{"compound": "cobalt phosphoselenide", "space_group": "#198", "system": "using the RhPSe cell parameters", "method": "mBJ", "theoretical minimum vertical band gap [eV]": 1.515}
{"compound": "In3BN3P", "space_group": "#156", "system": "(11-20) plane strained biaxially by +2%", "method": "HISS", "theoretical minimum vertical band gap [eV]": 0.389, "energy relative to the unstrained structure [meV atom⁻¹]": 11.72, "mean in-plane stress σ∥ (positive = tensile) [GPa]": 6.381}